Simulation summary

When SiH2Cl2 adsorbed on Si-terminated NbSi2(10-12) precovered with 6.5 Br per nm² (1.53 nm² cell) is calculated with RPBE//rev-vdW-DF2 (remark: the same calculation in rev-vdW-DF2 missed its lab check on clean surfaces; the surface itself rearranges; an adsorbed state may be short-lived; it binds differently on the clean surface), the change in adsorption energy from the clean surface (positive if weaker) is 0.26 eV.
We ran r²SCAN+rVV10//rev-vdW-DF2 on Ir(EtCp)(cod) adsorbed on Ir(111) precovered with 3.7 CO per nm² (1.61 nm² cell, cod: 1,5-cyclooctadiene) (remark: the same calculation in rev-vdW-DF2 missed its lab check on clean surfaces; it binds differently on the clean surface) and found that its change in adsorption energy from the clean surface (positive if weaker) is -0.15 eV.
When MoO₂Cl₂ on Si-precovered (8.9 nm⁻²), Si-terminated Mo₃Si(110) (periodic surface cell of 1.35 square nanometres) is calculated with optB88-vdW//rev-vdW-DF2 (remark: the same calculation in rev-vdW-DF2 missed its lab check on clean surfaces; an adsorbed state may be short-lived; it may split as it lands), the change in adsorption energy from the clean surface (positive if weaker) is 0.32 eV.
When Sc(Me-amd)Cp2 adsorbed on Al/Sc-terminated Al3Sc(111) precovered with 2.0 Me-amd per nm² (2.03 nm² cell, Me-amd: N,N'-dimethylacetamidinate) is calculated with RPBE//rev-vdW-DF2 (remark: the same calculation in rev-vdW-DF2 missed its lab check on clean surfaces; it binds differently on the clean surface), the change in adsorption energy from the clean surface (positive if weaker) is 0.50 eV.
When HCO adsorbed on Ru(0001) with an F precoverage of 11.8 nm⁻² (periodic surface cell of 1.02 square nanometres) is calculated with rev-vdW-DF2 (remark: this method missed its lab check on clean surfaces; an adsorbed state may be short-lived), the change in adsorption energy from the clean surface (positive if weaker) is 0.92 eV.
When Al/Ni-terminated NiAl(110) precovered with 3.0 (EtCp) per nm², with AlI₃ adsorbed (periodic surface cell of 1.64 square nanometres) is calculated with optB88-vdW//rev-vdW-DF2 (remark: the same calculation in rev-vdW-DF2 missed its lab check on clean surfaces; an adsorbed state may be short-lived; it may split as it lands; the clean surface's cell may differ in width; it binds differently on the clean surface), the change in adsorption energy from the clean surface (positive if weaker) is 0.13 eV.
When Al(CH3)3 adsorbed on Al-terminated θ-CuAl2(001) precovered with 2.2 Me-amd per nm² (1.83 nm² cell, Me-amd: N,N'-dimethylacetamidinate) is calculated with RPBE//rev-vdW-DF2 (remark: the same calculation in rev-vdW-DF2 missed its lab check on clean surfaces; the layer has a lower arrangement that the search missed; the clean surface's cell may differ in width), the change in adsorption energy from the clean surface (positive if weaker) is 0.70 eV.
When TiI₄ on the Al-terminated (110) surface of Al₃Ti precovered with 6.4 I/nm² (periodic surface cell of 1.4 square nanometres) is calculated with optB88-vdW//rev-vdW-DF2 (remark: the same calculation in rev-vdW-DF2 missed its lab check on clean surfaces; the layer has a lower arrangement that the search missed; it binds differently on the clean surface), the change in adsorption energy from the clean surface (positive if weaker) is 1.64 eV.
We ran optB88-vdW//rev-vdW-DF2 on Ru(acac)3 adsorbed on Al-terminated RuAl(100) precovered with 22.3 Ru per nm² (1.61 nm² cell, acac: acetylacetonate) (remark: the same calculation in rev-vdW-DF2 missed its lab check on clean surfaces; the search may have missed a lower arrangement of the layer; it binds differently on the clean surface) and found that its change in adsorption energy from the clean surface (positive if weaker) is -3.33 eV.
When SiH3SiH2 adsorbed on Si-terminated CoSi2(111) precovered with 2.7 Me-amd per nm² (1.49 nm² cell, Me-amd: N,N'-dimethylacetamidinate) is calculated with rev-vdW-DF2 (remark: this method missed its lab check on clean surfaces; the layer rearranges into a higher form than its reference, and a lower one may exist; a bond is so stretched that an adsorbate may be little more than its pieces; the layer has a lower arrangement that the search missed; the clean surface was searched harder than the layer; the clean surface's cell may differ in width), the change in adsorption energy from the clean surface (positive if weaker) is 0.71 eV.
When the Co(CO)₃(NO)/CoSi(100) adsorption system (Co/Si-terminated, precovered with 13.7 Si atoms nm⁻²) (periodic surface cell of 1.17 square nanometres) is calculated with rev-vdW-DF2 (remark: this method missed its lab check on clean surfaces; an adsorbed state may be short-lived; a pose with a barely broken bond is lower; it may split as it lands; the clean surface was searched harder than the layer), the change in adsorption energy from the clean surface (positive if weaker) is 0.17 eV.
When CHOH adsorbed on Rh(111) precovered with 1.9 (MeCp) per nm² (1.57 nm² cell) is calculated with rev-vdW-DF2 (remark: this method missed its lab check on clean surfaces; the clean surface's cell may differ in width), the change in adsorption energy from the clean surface (positive if weaker) is 0.00 eV.